Simulation summary

We ran r2SCAN+rVV10, against HSE06's band edges on K on Ba's site in Na2LiBa4AgTe4F4 [P222] and found that its dopant acceptor ionisation energy from the valence-band edge is 0.41 eV and its energy separation between the deepest defect level and the nearest band edge is 0.41 eV.
When the Sb_Te defect in MgZnBe₂Te₄ [Pc] is calculated with r2SCAN, against HSE06's band edges, the dopant acceptor ionisation energy from the valence-band edge is 0.83 eV and the energy separation between the deepest defect level and the nearest band edge is 0.83 eV.
We ran r2SCAN, against HSE06's band edges on the Si_V defect in α-AgVO₃ and found that its dopant acceptor ionisation energy from the valence-band edge is 1.04 eV and its energy separation between the deepest defect level and the nearest band edge is 1.04 eV.
We ran r2SCAN, against HSE06's band edges on the B_Si defect in AgInSi₂O₆ [C2/c] and found that its dopant acceptor ionisation energy from the valence-band edge is 1.73 eV and its energy separation between the deepest defect level and the nearest band edge is 1.73 eV.